First-principles data

We ran HSE06 on Hg on Hf's site in monoclinic HfO2 (P21/c) (net spin 1 μB at charge -1 and 0 μB at charge -2) (remark: the host also self-traps holes; such energies were too low in their lab check) and found that its vertical emission energy if radiative (hole capture at charge -2) is 0.63 eV and its vertical photoionization energy (hole release from charge -1) is 2.40 eV.